Computed values

crystal	symmetry	case	functional	remark	result
LaRh₃	P6₃/mmc	at the r2SCAN equilibrium geometry	PBEsol	-	product ρλ of resistivity and mean free path (constant mean free path, along a) 12.5 ×10⁻¹⁶ Ω m²; product ρλ of resistivity and mean free path (constant mean free path, along c) 15.2 ×10⁻¹⁶ Ω m²; product ρλ of resistivity and mean free path (constant mean free path, from the conductivity's mean over directions) 13.3 ×10⁻¹⁶ Ω m²
NbPdSi	Pnma	r2SCAN structure, axes b < a < c	r2SCAN with spin–orbit coupling	-	product ρλ of resistivity and mean free path (constant mean free path, along a) 18.9 ×10⁻¹⁶ Ω m²; product ρλ of resistivity and mean free path (constant mean free path, along b) 21.5 ×10⁻¹⁶ Ω m²; product ρλ of resistivity and mean free path (constant mean free path, along c) 17.5 ×10⁻¹⁶ Ω m²; product ρλ of resistivity and mean free path (constant mean free path, from the conductivity's mean over directions) 19.2 ×10⁻¹⁶ Ω m²
CsCl-type LiPb	-	at the r2SCAN equilibrium geometry	r²SCAN	the lattice has imaginary phonons at 295 K in one or more functionals	product ρλ of resistivity and mean free path (constant mean free path) 8.36 ×10⁻¹⁶ Ω m²
B2 RuAl	Pm-3m	-	r²SCAN	not checked against measurements	product ρλ of resistivity and mean free path (constant mean free path) 5.57 ×10⁻¹⁶ Ω m²
HfBi₂	Pnnm	geometry optimized at the r²SCAN level, axis convention c < a < b	HSE06	without dispersion, so weakly bound layers or chains may lie too far apart	product ρλ of resistivity and mean free path (constant mean free path, along a) 131 ×10⁻¹⁶ Ω m²; product ρλ of resistivity and mean free path (constant mean free path, along b) 61.8 ×10⁻¹⁶ Ω m²; product ρλ of resistivity and mean free path (constant mean free path, along c) 64.5 ×10⁻¹⁶ Ω m²; product ρλ of resistivity and mean free path (constant mean free path, from the conductivity's mean over directions) 76.3 ×10⁻¹⁶ Ω m²
Li₂AgAl	F-43m	at the r2SCAN equilibrium geometry	r2SCAN with spin–orbit coupling	-	product ρλ of resistivity and mean free path (constant mean free path) 8.90 ×10⁻¹⁶ Ω m²
TaBe₃	R-3m	at the r2SCAN equilibrium geometry	r²SCAN	-	product ρλ of resistivity and mean free path (constant mean free path, along a) 17.3 ×10⁻¹⁶ Ω m²; product ρλ of resistivity and mean free path (constant mean free path, along c) 20.8 ×10⁻¹⁶ Ω m²; product ρλ of resistivity and mean free path (constant mean free path, from the conductivity's mean over directions) 18.3 ×10⁻¹⁶ Ω m²
Nb₅Pd₄P₄	I4/m	at the r2SCAN equilibrium geometry	LAK	-	product ρλ of resistivity and mean free path (constant mean free path, along a) 24.2 ×10⁻¹⁶ Ω m²; product ρλ of resistivity and mean free path (constant mean free path, along c) 22.3 ×10⁻¹⁶ Ω m²; product ρλ of resistivity and mean free path (constant mean free path, from the conductivity's mean over directions) 23.5 ×10⁻¹⁶ Ω m²
BaIn	Cmcm	r2SCAN structure, axes c < a < b	LAK	-	product ρλ of resistivity and mean free path (constant mean free path, along a) 54.8 ×10⁻¹⁶ Ω m²; product ρλ of resistivity and mean free path (constant mean free path, along b) 66.8 ×10⁻¹⁶ Ω m²; product ρλ of resistivity and mean free path (constant mean free path, along c) 57.3 ×10⁻¹⁶ Ω m²; product ρλ of resistivity and mean free path (constant mean free path, from the conductivity's mean over directions) 59.2 ×10⁻¹⁶ Ω m²
La₄Pb₃	I-43d	at the r2SCAN equilibrium geometry	r²SCAN	its Fermi surface is small, so slight doping could change this greatly; it has a gap, or nearly one, in some functional, so may be no metal	product ρλ of resistivity and mean free path (constant mean free path) 670 ×10⁻¹⁶ Ω m²
BaPd₂Bi₂	P2₁/m	r2SCAN-optimized geometry with lattice parameters b < a < c	r2SCAN with spin–orbit coupling	without dispersion, so weakly bound layers or chains may lie too far apart	product ρλ of resistivity and mean free path (constant mean free path, from the conductivity's mean over directions) 23.8 ×10⁻¹⁶ Ω m²
Mo₂GaC MAX phase	P6₃/mmc	at the r2SCAN equilibrium geometry	r²SCAN	-	product ρλ of resistivity and mean free path (constant mean free path, along a) 7.67 ×10⁻¹⁶ Ω m²; product ρλ of resistivity and mean free path (constant mean free path, along c) 16.6 ×10⁻¹⁶ Ω m²; product ρλ of resistivity and mean free path (constant mean free path, from the conductivity's mean over directions) 9.35 ×10⁻¹⁶ Ω m²
D022 Al3Hf	I4/mmm	D022 structure	r²SCAN	not checked against measurements	product ρλ of resistivity and mean free path (constant mean free path, along a) 14.8 ×10⁻¹⁶ Ω m²; product ρλ of resistivity and mean free path (constant mean free path, along c) 16.0 ×10⁻¹⁶ Ω m²; product ρλ of resistivity and mean free path (constant mean free path, averaged over directions) 15.2 ×10⁻¹⁶ Ω m²
FeSi-type PtAl	-	-	TASK	not checked against measurements	product ρλ of resistivity and mean free path (constant mean free path) 39.2 ×10⁻¹⁶ Ω m²
Nb₂AlC MAX phase	P6₃/mmc	-	TASK	not checked against measurements	product ρλ of resistivity and mean free path (constant mean free path, along a) 9.96 ×10⁻¹⁶ Ω m²; product ρλ of resistivity and mean free path (constant mean free path, along c) 43.4 ×10⁻¹⁶ Ω m²; product ρλ of resistivity and mean free path (constant mean free path, averaged over directions) 13.4 ×10⁻¹⁶ Ω m²
Rh₃P₂	P-4m2	at the r2SCAN equilibrium geometry	r²SCAN	the lattice has imaginary phonons at 295 K in one or more functionals	product ρλ of resistivity and mean free path (constant mean free path, along a) 16.5 ×10⁻¹⁶ Ω m²; product ρλ of resistivity and mean free path (constant mean free path, along c) 13.5 ×10⁻¹⁶ Ω m²; product ρλ of resistivity and mean free path (constant mean free path, from the conductivity's mean over directions) 15.4 ×10⁻¹⁶ Ω m²